First-principles data

CrSBr, freestanding sheet, +2.4% uniaxial strain in its plane, at right angles to a shortest lattice vector; PBEsol+U; magnetic moment 1.00 μB per atom